Q: What does rev-vdW-DF2//r2SCAN+rVV10 give for the reaction C8H10N* + H2 → PhNMe2 + H* at a full inhibitor layer of N,N-dimethylaniline (bound by PhNMe2 → C8H10N* + ½ H2; 2.2 per nm²) on pristine (100) surface of TiN (1.78 nm² of surface per supercell) (remark: r2SCAN+rVV10 missed its lab check on layers' densities and losses)?
A: The activation barrier (from the adsorbed state) is 0.71 eV, the transition-state energy (relative to the separated reactants) is 0.63 eV, the reaction energy (from the separated reactants to the adsorbed products) is -0.21 eV, the reaction energy (from the separated reactants to the separated products) is 1.13 eV and the desorption energy of the gaseous product is 1.34 eV.

Q: What does rev-vdW-DF2//r2SCAN+rVV10 give for the reaction O-H* + Hf(NEtMe)4 → O-Hf(NEtMe)3* + HNEtMe (Hf(NEtMe)4 = tetrakis(ethylmethylamido)hafnium) at a full inhibitor layer of ethanol (bound by EtOH + OH* → C2H5O* + H2O; 5.9 per nm²), less one molecule per cell, on amorphous HfO2 film surface with an areal OH density of 6.7/nm² (1.19 nm² of surface per supercell) (remark: not checked against measurements; crowded by its periodic images; one patch of a glass that a learned potential made)?
A: The activation barrier (from the adsorbed state) is 2.52 eV.